Computed values

Al0.9375Ga0.0625As0.5P0.5/GaAs heterostructure, coherently strained to (001)-oriented GaAs | HSE06+SOC | electron barrier from the first layer into the second: 0.096 eV | hole barrier from the first layer into the second: -0.710 eV | calculated first layer's gap: 1.918 eV | calculated second layer's gap: 1.304 eV
In0.5Al0.5As0.8125Sb0.1875/In0.0625Al0.875Ga0.0625As on InP(110) | HSE06+SOC | electron barrier from the first layer into the second: 0.218 eV | hole barrier from the first layer into the second: 0.357 eV | calculated first layer's gap: 1.194 eV | calculated second layer's gap: 1.769 eV
In0.4375Ga0.5625P/GaP heterostructure, coherently strained to (001)-oriented GaP | HSE06+SOC | electron barrier from the first layer into the second: 0.112 eV | hole barrier from the first layer into the second: 0.186 eV | calculated first layer's gap: 1.920 eV | calculated second layer's gap: 2.218 eV
Mg0.125Zn0.875O/ZnO heterostructure, coherently strained to (10−10)-oriented GaN | HSE06+SOC | electron barrier from the first layer into the second: -0.166 eV | calculated first layer's gap: 2.742 eV | calculated second layer's gap: 2.475 eV